DFT results

ZrWRe2N6 in Cmcm, temperature: 300 by hybrid DFT (HSE06) (remark: k-mesh untested) -> lattice thermal conductivity (LTC) along the highest-LTC direction, HSE06-BTE, 300 K 48.54 W/m-K, average lattice thermal conductivity without isotope scattering at 300 K from the Boltzmann transport equation using HSE06 37.43 W/m-K, a-axis lattice thermal conductivity at 300 K (BTE, HSE06) 48.54 W/m-K, κ$_{ph}$,b (300 K, HSE06 BTE) 45.05 W/m-K, lattice thermal cond. κ$_{latt}$ ∥ c (T = 300 K, HSE06, Boltzmann eq.) 11.40 W/m-K
calcite LuBO3 in R-3c, temperature: 300 by hybrid DFT (HSE06) -> lattice thermal conductivity (LTC) along the highest-LTC direction, HSE06-BTE, 300 K 10.06 W/m-K, average lattice thermal conductivity without isotope scattering at 300 K from the Boltzmann transport equation using HSE06 9.70 W/m-K, relative weight of the four-phonon channel in the scattering of phonons that carry heat, from HSE06-based Boltzmann transport at 300 K 4.7 %, HSE06 BTE mean free path Λ$_{50}$ at 50% thermal conductivity accumulation at 300 K 53.8 nm, a-axis lattice thermal conductivity at 300 K (BTE, HSE06) 9.29 W/m-K, κ$_{ph}$,b (300 K, HSE06 BTE) 9.29 W/m-K
SnPtS in Pca2$_1$, temperature: 300 by hybrid DFT (HSE06) -> lattice thermal conductivity (LTC) along the highest-LTC direction, HSE06-BTE, 300 K 19.06 W/m-K, average lattice thermal conductivity without isotope scattering at 300 K from the Boltzmann transport equation using HSE06 17.77 W/m-K, relative weight of the four-phonon channel in the scattering of phonons that carry heat, from HSE06-based Boltzmann transport at 300 K 4.7 %, HSE06 BTE mean free path Λ$_{50}$ at 50% thermal conductivity accumulation at 300 K 141.7 nm, a-axis lattice thermal conductivity at 300 K (BTE, HSE06) 16.92 W/m-K, κ$_{ph}$,b (300 K, HSE06 BTE) 14.83 W/m-K
WSeS in P$\bar{6}$m2, temperature: 300 by HSE06+D3 -> lattice thermal conductivity (LTC) along the highest-LTC direction, HSE06-BTE, 300 K 115.44 W/m-K, average lattice thermal conductivity without isotope scattering at 300 K from the Boltzmann transport equation using HSE06 94.50 W/m-K, relative weight of the four-phonon channel in the scattering of phonons that carry heat, from HSE06-based Boltzmann transport at 300 K 3.0 %, HSE06 BTE mean free path Λ$_{50}$ at 50% thermal conductivity accumulation at 300 K 273.4 nm, a-axis lattice thermal conductivity at 300 K (BTE, HSE06) 115.44 W/m-K, κ$_{ph}$,b (300 K, HSE06 BTE) 115.44 W/m-K
MoBO3 in R-3c, temperature: 300 by hybrid DFT (HSE06) (remark: without scattering by spins) -> lattice thermal conductivity (LTC) along the highest-LTC direction, HSE06-BTE, 300 K 37.56 W/m-K, average lattice thermal conductivity without isotope scattering at 300 K from the Boltzmann transport equation using HSE06 38.93 W/m-K, a-axis lattice thermal conductivity at 300 K (BTE, HSE06) 37.56 W/m-K, κ$_{ph}$,b (300 K, HSE06 BTE) 37.56 W/m-K, lattice thermal cond. κ$_{latt}$ ∥ c (T = 300 K, HSE06, Boltzmann eq.) 33.37 W/m-K
Ta$_2$SnMg$_2$O$_9$ in R$\bar{3}$c, temperature: 300 by hybrid DFT (HSE06) -> lattice thermal conductivity (LTC) along the highest-LTC direction, HSE06-BTE, 300 K 6.54 W/m-K, average lattice thermal conductivity without isotope scattering at 300 K from the Boltzmann transport equation using HSE06 6.42 W/m-K, relative weight of the four-phonon channel in the scattering of phonons that carry heat, from HSE06-based Boltzmann transport at 300 K 4.9 %, HSE06 BTE mean free path Λ$_{50}$ at 50% thermal conductivity accumulation at 300 K 55.3 nm, a-axis lattice thermal conductivity at 300 K (BTE, HSE06) 6.54 W/m-K, κ$_{ph}$,b (300 K, HSE06 BTE) 6.54 W/m-K
KGaAl2SnP4 in P63mc, temperature: 300 by hybrid DFT (HSE06) -> lattice thermal conductivity (LTC) along the highest-LTC direction, HSE06-BTE, 300 K 15.74 W/m-K, average lattice thermal conductivity without isotope scattering at 300 K from the Boltzmann transport equation using HSE06 11.60 W/m-K, relative weight of the four-phonon channel in the scattering of phonons that carry heat, from HSE06-based Boltzmann transport at 300 K 13.6 %, HSE06 BTE mean free path Λ$_{50}$ at 50% thermal conductivity accumulation at 300 K 36.6 nm, a-axis lattice thermal conductivity at 300 K (BTE, HSE06) 15.74 W/m-K, κ$_{ph}$,b (300 K, HSE06 BTE) 15.74 W/m-K
Sn$_3$Ca$_2$O$_8$ in C2/m by hybrid DFT (HSE06) -> lattice thermal conductivity (LTC) along the highest-LTC direction, HSE06-BTE, 300 K 16.40 W/m-K
Al$_2$Ge$_2$O$_7$ in P$\bar{1}$ by hybrid DFT (HSE06) -> lattice thermal conductivity (LTC) along the highest-LTC direction, HSE06-BTE, 300 K 15.22 W/m-K
Ta$_6$SnCu$_6$SiO$_{22}$ in R$\bar{3}$, temperature: 300 by hybrid DFT (HSE06) -> lattice thermal conductivity (LTC) along the highest-LTC direction, HSE06-BTE, 300 K 2.18 W/m-K, average lattice thermal conductivity without isotope scattering at 300 K from the Boltzmann transport equation using HSE06 1.74 W/m-K, relative weight of the four-phonon channel in the scattering of phonons that carry heat, from HSE06-based Boltzmann transport at 300 K 30.9 %, HSE06 BTE mean free path Λ$_{50}$ at 50% thermal conductivity accumulation at 300 K 3.8 nm, a-axis lattice thermal conductivity at 300 K (BTE, HSE06) 1.51 W/m-K, κ$_{ph}$,b (300 K, HSE06 BTE) 1.51 W/m-K
3C-SiC, temperature: 300 by hybrid DFT (HSE06) -> lattice thermal conductivity (LTC) along the highest-LTC direction, HSE06-BTE, 300 K 529.98 W/m-K, average lattice thermal conductivity without isotope scattering at 300 K from the Boltzmann transport equation using HSE06 624.58 W/m-K, relative weight of the four-phonon channel in the scattering of phonons that carry heat, from HSE06-based Boltzmann transport at 300 K 1.4 %, HSE06 BTE mean free path Λ$_{50}$ at 50% thermal conductivity accumulation at 300 K 570.5 nm, a-axis lattice thermal conductivity at 300 K (BTE, HSE06) 529.98 W/m-K, κ$_{ph}$,b (300 K, HSE06 BTE) 529.98 W/m-K; vs expt.: thermal conductivity = 4.9 W/(cm K) (β)
Pt$_2$LaLiO$_4$ in P4$_2$/mmc, temperature: 300 by hybrid DFT (HSE06) -> lattice thermal conductivity (LTC) along the highest-LTC direction, HSE06-BTE, 300 K 13.63 W/m-K, average lattice thermal conductivity without isotope scattering at 300 K from the Boltzmann transport equation using HSE06 8.61 W/m-K, relative weight of the four-phonon channel in the scattering of phonons that carry heat, from HSE06-based Boltzmann transport at 300 K 14.5 %, HSE06 BTE mean free path Λ$_{50}$ at 50% thermal conductivity accumulation at 300 K 40.1 nm, a-axis lattice thermal conductivity at 300 K (BTE, HSE06) 5.83 W/m-K, κ$_{ph}$,b (300 K, HSE06 BTE) 5.83 W/m-K